First-principles data

| Formula | Case | Method | Remark | Result |
|---|---|---|---|---|
| N on Si's site near the interface of nitrided SiO2 on Si(001) | 2.6 Å into the Si from interface 1 | TASK | one site in one model; includes a wider rearrangement of the stack; its rebonding leaves an atom further out short of a bond; the same calculation in HSE06 missed its lab check | (+1/0) charge transition level above the Si VBM 0.11 eV |
| single Si vacancy in the near-interface region of Si4O5N2 on (001)-oriented Si | 2.1 Å into the Si from interface 1, at a site bonded to 4 Si | HSE06 hybrid DFT | one site in one model; a nearby site is lower; a lower state of another sort isn't counted; a broken-symmetry spin state; this method missed its lab check | (+1/0) charge transition level above the Si VBM 0.40 eV; E_C − E_t (+1/0, Si) 0.72 eV; +1/0 trap level above the valence band edge of amorphous Si4O5N2 2.90 eV; E_C − E_t (+1/0, a-Si4O5N2) 3.10 eV; (0/-1) charge transition level above the Si VBM 0.80 eV; E_C − E_t (0/-1, Si) 0.33 eV |